formula & symmetry & theory & remark & energy of formation [eV/atom] & observed \\
\hline
Nb₃C₂ & P4/mbm & r²SCAN-L & - & -0.3 & - \\
In₂Ga₂PSb₃ & R-3m & DFT-PBEsol & - & 0.0 & - \\
Ru₂Rh₃Co₅ & P3m1 & DFT-PBEsol & - & 0.1 & - \\
Mo₄W₂Si₃ & C2 & AM05 & - & 0.4 & - \\
VGa₂ & Fddd & DFT-PBEsol & - & -0.1 & - \\
LaPt₂Zn₂ & I4/mmm & DFT (LDA) & doubtful: it includes the strain energy of another functional's geometry & -0.7 & - \\
HfNAt & Pmmn & rev-vdW-DF2 & doubtful: it includes the strain energy of another functional's geometry & -1.6 & - \\
Cs₂BiF₆ & P-3m1 & DFT (LDA) & doubtful: it includes the strain energy of another functional's geometry & -2.5 & - \\
La5YAs6 & C2/m & PET-OMAD-S (machine-learned potential) & - & -1.4 & - \\
RbCuTe₃ & C2/c & r²SCAN+SOC & - & -0.4 & - \\
AlB2-type uranium disilicide & - & DFT (LDA) & doubtful: it includes the strain energy of another functional's geometry & -0.2 & USi2 (phase not stated): formation enthalpy -31.1 kcal/mol, or -0.45 eV/atom (298 K) \\
Al₄TeSeS₂ & Cm & rev-vdW-DF2 & - & -0.7 & - \\
KNaLi₂Ti₂Cr₂Se₈ & C2/m & DFT-PBEsol & - & -1.0 & - \\
Ba₅SrLa₂In₈ & I4/mmm & SevenNet-0 (machine-learned potential) & - & -0.5 & - \\
Mg₂NiS₄ & Cmmm & DFT-PBEsol & - & -0.9 & - \\
BaLaPd₂Sb₂ & P-3m1 & DFT-PBEsol & - & -1.0 & - \\
HfIrGa5 & P4/mmm & LAK & - & -0.4 & - \\
MoRuGe & P-6m2 & DFT (r2SCAN) & - & -0.1 & - \\
Mg2CdHgZn4Te8 & Amm2 & MACE-MPA-0 (machine-learned potential) & - & -0.5 & - \\
two-layer pseudowollastonite (calcium metasilicate) & C2/c & r²SCAN+D3(BJ) & - & -3.3 & formation enthalpy -377.4 kcal/mol (α (pseudowollastonite), 298 K) \\
Ag₂In₅Sn & Cm & DFT-PBEsol & - & 0.0 & - \\
ZnAs2 & P21/c & MS1 & doubtful: it includes the strain energy of another functional's geometry & -0.2 & formation enthalpy -10 kcal/mol, or -0.145 eV/atom (298 K) \\
KTlInF₇ & Amm2 & hybrid DFT (HSE06) & - & -2.4 & - \\
Sr3Ir2Ga4 & C2/m & PET-OMat-S (machine-learned potential) & - & -0.5 & - \\